Computed values

* SiF3I adsorbed on Si-terminated ZrSi2(021) (axes c < a < b): rev-vdW-DF2 shortest interfacial I–Zr bond, adsorbate I to surface Zr 3.20 Å, length of the longest F-Si bond within the adsorbed species 1.59 Å, silicon–iodine bond length in the adsorbate 2.48 Å